bare W(110), MoCl5 adsorbed on a full inhibitor layer of C6H6 (bound by C6H6 → C6H5* + ½ H2; 2.7 per nm²), 1.48 nm² cell | optB88-vdW//r2SCAN+rVV10 (remark: not checked against measurements; it binds more strongly between the inhibitors; the adsorbed precursor is ionized, so this holds only at about one per cell) | molecular adsorption energy (negative if bound) -1.69 eV
amorphous SiO2 with 4.1 OH per nm², isopropoxodimethylaluminium adsorbed on a full inhibitor layer of bis(dimethylamino)dimethylsilane (bound by SiMe2(NMe2)2 + H* → SiC4H12N* + C2H7N; 2.1 per nm²), 1.45 nm² cell | HSE06-D3(BJ)//r2SCAN+rVV10 (remark: not checked against measurements; one patch of a glass that a learned potential made; the slab has a lower form) | molecular adsorption energy (negative if bound) -1.37 eV
clean (100) surface of TiN, bis(ethylbenzene)molybdenum adsorbed on a full inhibitor layer of 3-hexyne (bound by hexyne → C6H9* + ½ H2; 2.8 per nm²), less one molecule per cell,, in-plane cell area 1.78 nm² | rev-vdW-DF2//r2SCAN+rVV10 (remark: not checked against measurements; a structure isn't fully relaxed) | molecular adsorption energy (negative if bound) -0.85 eV
amorphous Si3N4 with 4.3 NH2 and 4.3 NH per nm², carrying the product of N-H* + Mo(NMe2)4 → N-Mo(NMe2)3* + HNMe2, H2 adsorbed, in-plane cell area 1.16 nm² | optB88-vdW//r2SCAN+rVV10 (remark: not checked against measurements; one patch of a glass that a learned potential made; the reference surface relaxed to a lower form; the slab has a lower form) | molecular adsorption energy (negative if bound) -0.05 eV
clean Ru(0001), bis(ethylcyclopentadienyl)ruthenium adsorbed on a full inhibitor layer of acetylacetone (enol) (bound by Hacac → C5H7O2* + ½ H2; 2.5 per nm²), less one molecule per cell,, in-plane cell area 1.57 nm² | r2SCAN+rVV10 (remark: not checked against measurements) | molecular adsorption energy (negative if bound) -1.12 eV
bare Cu(111), (cyclopentadienyl)tris(dimethylamido)hafnium adsorbed on a full inhibitor layer of benzenethiol (bound by PhSH → C6H5S* + ½ H2; 5.4 per nm²), 1.48 nm² cell | optB88-vdW//r2SCAN+rVV10 (remark: not checked against measurements) | molecular adsorption energy (negative if bound) -0.90 eV
amorphous HfO2 with 6.7 OH per nm², benzotriazole adsorbed, 1.19 nm² cell | r2SCAN+rVV10 (remark: not checked against measurements; one patch of a glass that a learned potential made) | molecular adsorption energy (negative if bound) -1.60 eV
amorphous Al<sub>2</sub>O<sub>3</sub> surface with an OH density of 7.2 nm⁻², tricarbonyl(cycloheptatriene)molybdenum adsorbed, in-plane cell area 1.11 nm² | HSE06-D3(BJ)//r2SCAN+rVV10 (remark: not checked against measurements; one patch of a glass that a learned potential made; the slab has a lower form) | molecular adsorption energy (negative if bound) -1.20 eV